Crystal	Case	Theory	Remark	Shortest bond from adsorbate O to surface Ru [Å]
atomic oxygen on Ru(0001) precovered with a monolayer of H at fcc hollow sites	adsorbate loading of 0.99 per nm²	vdW-DF2	at best metastable, as a reacted form is lower in r2SCAN+rVV10; a bond of the surface opens	2.02